Task: estimate the r2SCAN meta-GGA result for PtCoGe2 [Pmc21].
Answer: ωp 3.54 eV, Fermi velocity vF (rms) 6.53 ×10⁵ m/s, resistivity–mean free path product (ρλ) 26.1 ×10⁻¹⁶ Ω m², minimum plasma frequency 2.51 eV, plasma frequency along the direction where it is highest 4.93 eV and ρ0λ along the best axis 13.7 ×10⁻¹⁶ Ω m²

Q: What does r2SCAN meta-GGA give for YAl [Pbcm]?
A: The CIELAB lightness L* is 78, the a* coordinate in CIELAB color space is 1, the CIE b* is 4 and the C* value in CIELAB color space is 4.

Task: estimate the r2SCAN shifted to the HSE06 gap result for Ba4RuIr2O10 [Cmc21].
Answer: static index of refraction (electronic only) 2.90, ε_inf 8.44, RI at 589 nm 2.28, Δn(λ → ∞) 0.400, Δn at 589 nm 0.742 and photon energy hν at the 1 per micron onset of direct absorption 1.36 eV

Task: estimate the r2SCAN meta-GGA result for Co3CrAs4 [Pm].
Answer: mean net atomic charge of Cr from Bader analysis 0.93 e, mean net atomic charge of Co from Bader analysis 0.20 e and mean net atomic charge of As from Bader analysis -0.38 e

Q: What does r2SCAN+rVV10 give for C24H32Cl12N6O2Pd3 [P-1]?
A: The volume per atom is 11.3 Å³ per atom.

Q: What does r2SCAN meta-GGA give for ZnPt6Ba2Ge [C2/m]?
A: The minimum platinum–germanium bond distance d_min is 2.46 Å, the minimum platinum–zinc bond distance d_min is 2.58 Å and the minimum barium–platinum bond distance d_min is 3.22 Å.

Task: estimate the r2SCAN+U shifted to the HSE06 gap result for UThO4 [R-3m].
Answer: refractive index for 589 nm light polarised normal to the c axis 2.21 and c-axis refractive index at 589 nm 2.16

Q: What does r2SCAN+rVV10 give for MnCaSrSe3 [Pnma]?
A: The mean net atomic charge of Sr from Bader analysis is 1.51 e, the mean net atomic charge of Ca from Bader analysis is 1.53 e, the mean net atomic charge of Mn from Bader analysis is 1.03 e and the mean net atomic charge of Se from Bader analysis is -1.36 e.

Task: estimate the r2SCAN meta-GGA result for Ir2HfCa [P4/mmm].
Answer: CIELAB lightness L* 77, a* coordinate in CIELAB color space 2, CIE b* 16 and C* value in CIELAB color space 16

Task: estimate the r2SCAN meta-GGA result for Y5GeS4 [I4/m].
Answer: volume per atom 22.1 Å³ per atom

Q: What does r2SCAN meta-GGA give for CuSc3O [P4/mbm]?
A: The compression modulus is 112 GPa.

Q: What does r2SCAN meta-GGA give for SrSc2Ga4 [Immm]?
A: The imaginary part of the dielectric constant due to interband transitions at 0.5 eV is 26, the imaginary part of the dielectric constant due to interband transitions at 0.75 eV is 20, the imaginary part of the dielectric constant due to interband transitions at 1 eV is 25, the imaginary part of the dielectric constant due to interband transitions at 1.25 eV is 28, the imaginary part of the dielectric constant due to interband transitions at 1.5 eV is 22 and the imaginary part of the dielectric constant due to interband transitions at 2 eV is 14.